Calculated properties

PBEsol gives Zr₃SnO₈ in P2, monoclinic a bulk modulus K of 120 GPa. r2SCAN gives Sm2Cu2Cd in P4/mbm a bulk modulus K of 69 GPa. r²SCAN+rVV10 predicts that Ag₂CdSiS₄ in I-42m, tetragonal has a bulk modulus K of 68 GPa. r²SCAN+rVV10 predicts that NaSrHg in I4/mmm, tetragonal has a bulk modulus K of 23 GPa.